Compound; Space group; System; Functional; Remark; E_f [eV]
InTeI; C2/m, #12; neutral antisite indium on the tellurium sublattice, 36-site supercell, all Δμ = 0 relative to the elemental phases; HSE06+D3(BJ); doubtful: it includes the strain energy of another functional's geometry; 2.6